compound	symmetry	method	ΔEf [eV per atom]
orthorhombic Au2LiSi	Pnma	r²SCAN	-0.32